DFT results

Formula & Symmetry & Functional & Electronic DOS at the Fermi energy [per eV per atom] \\
\hline
ZrAg$_9$ & C2/m & r2SCAN & 0.39 \\